First-principles data

compound  symmetry  method  net magnetization [μB per atom]  observed
L12 FePd3  Pm-3m, No. 221  DFT (PBEsol)  1.1  saturation moment per atom = 1 μB (Cu3Au type, approximate value)